Cu2Ta2Se5 [P21] by r²SCAN+rVV10 -> density 7.48 g/cm³, energy above competing phases 36 meV/atom, cohesive energy 4.96 eV/atom, states at Fermi level 0.20 per eV per atom
Ru2VO5 [Cmcm] by r²SCAN+U -> density 5.90 g/cm³, energy above competing phases 203 meV/atom, states at Fermi level 0.21 per eV per atom
Ti9SnSi2C6 [R3m] by r2SCAN -> density 5.03 g/cm³, cohesive energy 6.49 eV/atom, states at Fermi level 0.329 per eV per atom
AlRuO3 [P21/c] by r2SCAN -> density 6.07 g/cm³, energy above competing phases 95 meV/atom, cohesive energy 5.78 eV/atom, states at Fermi level 0.19 per eV per atom
MgCo [P4/mmm] by r2SCAN -> density 4.45 g/cm³, energy above competing phases 85 meV/atom, cohesive energy 3.13 eV/atom, states at Fermi level 0.44 per eV per atom
CTeO5 [C2/c] by r²SCAN+rVV10 -> density 5.14 g/cm³, energy above competing phases 214 meV/atom, cohesive energy 4.45 eV/atom
Cu2FeGa3O8 [C2/m] by r²SCAN+U -> density 5.97 g/cm³
Ni2TaSi [Imm2] by r2SCAN -> density 10.81 g/cm³, energy above competing phases 100 meV/atom, cohesive energy 6.01 eV/atom, states at Fermi level 0.60 per eV per atom
NaCdBi [F-43m] by r²SCAN+rVV10 -> density 6.74 g/cm³, energy above competing phases 48 meV/atom, cohesive energy 1.96 eV/atom, states at Fermi level 0.01 per eV per atom
CoCu2GeAs3 [C2/m] by r²SCAN+rVV10 -> density 7.33 g/cm³, energy above competing phases 102 meV/atom, cohesive energy 3.86 eV/atom, states at Fermi level 0.17 per eV per atom
NaSr3Nb6W3Te3O36 [P-3m1] by r2SCAN -> density 5.47 g/cm³, energy above competing phases 119 meV/atom, cohesive energy 5.76 eV/atom, states at Fermi level 0.08 per eV per atom
ScCr2Zn [P4/nmm] by r2SCAN -> density 5.66 g/cm³, energy above competing phases 64 meV/atom, cohesive energy 3.26 eV/atom, states at Fermi level 0.35 per eV per atom